Simulation summary

formula	symmetry	case	functional	electron work function [eV]
ReMoS4	C2/m	2D sheet, 2L	DFT (LDA)	4.68
MgCuAl2	Cmcm	(001) surface, 14.1 Å film	DFT (PBE)	4.24